[r2SCAN+rVV10] substrate-free film of 7 cation layers cut parallel to (11-20) from a wurtzite-type GaN crystal (P63mc), adsorbate-free (remark: not checked against measurements): surface stress fxx (x along the 5.19 Å cell edge, tensile > 0) = -0.81 N/m, transverse surface stress (90° to the 5.19 Å cell axis, tensile > 0) = -0.71 N/m, surface shear stress magnitude along the 5.19 Å cell vector = 0.00 N/m
[r2SCAN+rVV10] SiO₂ glass, reaction Si-O + NH3 → Si-NH2 + H-O of one molecule with one Si-O bond, at the TS for cleavage of one typical Si–O bond (length 1.63 Å, Si–O–Si angle 126°, Si center bound to 4 O, departing O to 2 Si) (remark: a learned potential made the glass): imag. freq. (rest of host fixed) = 163 cm^-1, distance between the attacked Si and the leaving O = 2.46 Å, d(Si–N) between the attacked atom and the N from the molecule = 1.84 Å, N(molecule)–H(transferred) distance = 1.08 Å, d(O_leaving–H_transferred) = 1.46 Å
[r2SCAN meta-GGA] amorphous ternary oxide containing indium and zinc in a mole ratio of 1 to 1, O atom (neighbours Zn at 2.00 Å (which has 4 O), Zn at 2.03 Å (4 O), Zn at 2.07 Å (4 O), In at 2.21 Å (6 O); 3.42 Å from the defect) at an O vacancy holding one H (charge +1; as H on metal; the missing O was bonded to 1 In and 3 Zn; nearest metals Zn at 1.9 Å, In at 1.9 Å, Zn at 2.1 Å, Zn at 2.6 Å and Zn at 3.3 Å) (remark: not checked against measurements; a learned potential made the glass; without the cell's charged background, about 0.2 eV higher per unit of positive charge; with the core hole its sign may differ): initial-state ΔBE(O 1s) vs. the O mean in the defect-free film = 0.21 eV, initial-state chemical shift of the O 1s XPS binding energy from the same atom's defect-free value = 0.73 eV
[PBE0-D3(BJ)/SMD//B3LYP-D4 with no outer waters] aqueous conversion of [Cu(C10H12N2O8)]²⁻ (distorted octahedral, doublet, ligand bound by 2 amine N and 4 carboxyl O) to [Cu(C10H12N2O8)(H2O)]²⁻ (octahedral, doublet, ligand bound by 2 amine N and 3 carboxyl O), balanced by liquid water; ligand, in any protonation state: ethylenediaminetetraacetate (remark: not checked against measurements): standard Gibbs energy change at 25 °C = 11.0 kJ/mol
[B2GP-PLYP-D3(BJ)//ωB97X-D3(BJ)] the gas-phase ion-pair formation e⁻ + Mo(NH3) → Mo⁻ + NH3⁺ + e⁻ (remark: not checked against measurements; a ground state's spin is unsure): reaction threshold energy from thermochemistry at 0 K = 9.74 eV
[r2SCAN+rVV10] Si(100)-(2×1), with one H on each dimer atom, band of the bend of SiH bonded to three Si (4 modes per cell) at the reacting site before the step Si-H* + HfI4 → Si-HfI3* + HI, 1.2 nm² cell: intensity-weighted band centre (harmonic) = 619 cm^-1, harmonic frequency of the deuterated isotopologue (D replacing H) = 458 cm^-1
[r2SCAN-D4//ωB97X-D3(BJ)] gaseous RuMe(CO), name: carbonyl(methyl)ruthenium (remark: not checked against measurements): VIE = 7.62 eV, adiabatic ionization energy = 7.56 eV, vertical first electron affinity = 0.95 eV
[CCSD(T)//ωB97X-D3(BJ)] the gas-phase dissociation In(MeCp) → In + MeCp (remark: not checked against measurements): bond dissociation energy (BDE) at 0 K = 3.15 eV
[r2SCAN-D4//PBE0-D3(BJ)] gas-phase reaction Bi(OH)2 → Bi(OH) + OH (remark: not checked against measurements): DH_298 (bond dissociation enthalpy) = 256.7 kJ/mol
[r2SCAN+rVV10] a-TiO₂ slab with 4.1 surface OH per nm², reaction OH* + BuSH → SBu* + H2O (BuSH = butanethiol), 1.46 nm² of surface per supercell (remark: this method missed its lab check on barriers; one patch of a glass that a learned potential made): transition-state energy relative to the adsorbed state = 0.31 eV, ETS relative to the separated reactants = -0.81 eV
[DFT (PBEsol)] Mg and Ti co-doped wurtzite AlN (25% and 25% of cation sites, respectively), stress-free, Al₂₄Mg₁₂Ti₁₂N₄₈ SQS supercell, one configuration (remark: the same calculation in r2SCAN+rVV10 missed its lab check): basal-plane high-frequency permittivity ε∞,11, 3 ∥ c = 5.73, ε∞ (E ∥ c) = 6.12
[rev-vdW-DF2] RuOF on B/Ru(0001) at an B precoverage of 23.6 atoms/nm², slab area 1.02 × 10⁻¹⁴ cm² per cell (remark: this method missed its lab check on clean surfaces; a pose with a barely broken bond is lower; an adsorbed state may be short-lived; the layer has a lower arrangement that the search missed; the search may have missed a lower arrangement of the layer): binding energy to the surface (negative if bound) = -6.67 eV, shift in adsorption energy vs. the clean surface (positive if weaker) = -1.70 eV
[r2SCAN+rVV10] O vacancy near the interface of SiO₂ on the ±c polar faces of 4H-SiC, 0.4 Å into the amorphous SiO2 from interface 2, the C face, (000-1), of 4H-SiC against SiO2, total charge 0, reaction: Si-C + H2O → Si-OH + H-C (remark: one path at one site in one model; not checked against measurements): EIS relative to neutral site + H₂O(g) = 0.75 eV, ETS relative to neutral site + H₂O(g) = 0.96 eV, ΔEFS vs. neutral site + H₂O(g) = -2.15 eV
[optB88-vdW//r2SCAN+rVV10] clean Mo(110), reaction Ru(tmm)(CO)3 → C7H5O3Ru* + H* (by C-H scission; Ru(tmm)(CO)3 = tricarbonyl(trimethylenemethane)ruthenium) at a full inhibitor layer of bis(dimethylamino)dimethylsilane (bound by SiMe2(NMe2)2 → SiC6H17N2* + ½ H2; 2.0 per nm²), 1.54 nm² of surface per supercell (remark: not checked against measurements; the inhibitors move aside, over an unknown barrier): E(adsorbed products) − E(separated reactants) = -0.71 eV
[PBE0-D3(BJ)/SMD//B3LYP-D4] Si-O scission by HF(aq) in Si(OH)₃-OZr(OH)₃ (Zr silicate cluster), 3 added explicit waters, c(etchant) = 1 mol/L, along the associative path (remark: this method missed its lab check; the metal has fewer neighbors than in many solids, so may react far more easily than its film; the metal may hold too few waters; forms with a further bridge, which can be much lower, were left out): Δ‡G at 25 °C (greatest increase from the reactants or any preceding local minimum) = 69.8 kJ/mol, log10 of the Eyring rate constant per bond (s⁻¹) at 25 °C and 1 M etchant = 0.6
[harmonic transition-state theory on rev-vdW-DF2] the reaction Ti(CH3)* → Ti* + CH3* on Al-terminated Al3Ti(110) (remark: this method missed its lab check on barriers): log10(kf/s⁻¹) at 200 °C = 3.3, log10(kf/s⁻¹) at 300 °C = 5.0, log10(kf/s⁻¹) at 400 °C = 6.2, 300 °C reverse rate constant per site at unit coverages, log10(k/s⁻¹) = 9.3